Computed values

| Formula | Case | Theory | Remark | Optical permittivity perpendicular to c | Optical permittivity along c |
|---|---|---|---|---|---|
| Zn-Zr co-doped wurtzite GaN with 8.33% Zn and 8.33% Zr on the cation sites | cell and ions relaxed to zero stress, single Ga40Zn4Zr4N48 SQS cell | r2SCAN+rVV10 | this method missed its lab check | 5.75 | 5.97 |
| wurtzite AlN with Ca on 16.7% of the cation sites and Si on 16.7% of the cation sites | (0001) film at +1% biaxial strain, one quasi-random Al32Ca8Si8N48 cell | r2SCAN+rVV10 | this method missed its lab check | 4.52 | 4.60 |
| GaN (wurtzite), Lu content 33.3% of cation sites | (0001) film, -1% biaxial strain, one Ga32Lu16N48 SQS | r2SCAN+rVV10 | this method missed its lab check | 5.79 | 5.93 |
| GaN (wurtzite), Lu content 8.33% of cation sites | cell and ions relaxed to zero stress, single Ga44Lu4N48 SQS cell | LDA | the same calculation in r2SCAN+rVV10 missed its lab check | 5.83 | 6.00 |
| Mg-Hf co-doped wurtzite AlN with 16.7% Mg and 16.7% Hf on the cation sites | (0001) film, -1% biaxial strain, one Al32Mg8Hf8N48 SQS | LDA | the same calculation in r2SCAN+rVV10 missed its lab check | 5.13 | 5.42 |
| Sc-doped wurtzite GaN (33.3% of cations replaced), dopants in full columns along [0001] | Ga32Sc16N48 periodic cell, no epitaxial constraint, relaxed lattice | PBEsol | the same calculation in r2SCAN+rVV10 missed its lab check | 6.26 | 6.36 |
| w-AlN with 18.8% Zr and 6.25% compensating vacancies on the cation sublattice | cell and ions relaxed to zero stress, single Al36Zr9N48 SQS cell | HSE06 | the same calculation in r2SCAN+rVV10 missed its lab check | 4.77 | 4.97 |
| Be-Ge co-doped wurtzite AlN with 8.33% Be and 8.33% Ge on the cation sites | cell and ions relaxed to zero stress, single Al40Be4Ge4N48 SQS cell | HSE06 | the same calculation in r2SCAN+rVV10 missed its lab check | 4.25 | 4.45 |